Simulation summary

GGA-PBEsol run on substitutional S at the Ni site of the Σ5 (210)[001] symmetric tilt grain boundary in CsCl-type NiAl, one solute atom per 0.73 nm² (remark: not checked against measurements) finished: minimum segregation energy over all sites, relative to a substitutional site in bulk NiAl (negative if bound) = -1.33 eV